First-principles data

## TbCoSi3 in I4mm
r²SCAN results
remark: 4f levels left out
computed electronic band gap: 0.00 eV

## CeNaCs2F6 in Fm-3m, #225
HSE06 results
computed electronic band gap: 4.49 eV

## ordered SiSe1.5S0.5 in Cm, #8
GW (G0W0 from r2SCAN) results
computed electronic band gap: 3.81 eV

## AlZnLiF6 in P-31c, #163
HSE06 results
computed electronic band gap: 8.45 eV

## V2Sr3O6 in P-1, #2
HSE06 results
computed electronic band gap: 2.48 eV

## PtCu2Se4 in Imma, #74
HSE06 results
computed electronic band gap: 0.00 eV

## K2CeYO4 in P2/m
r2SCAN+U results
computed electronic band gap: 1.25 eV

## TiPd5Au4 in C2/m
HSE06 results
computed electronic band gap: 0.00 eV

## Mn2HgCs3Br9 in R3m, #160
HSE06 results
computed electronic band gap: 2.39 eV

## PdMgY2O6 in R-3, #148
r²SCAN results
computed electronic band gap: 2.34 eV

## RbBiMo2O8 in P21/c
HSE06 results
computed electronic band gap: 4.06 eV

## Al3CuPt4La2 in P-4m2, #115
r²SCAN results
computed electronic band gap: 0.00 eV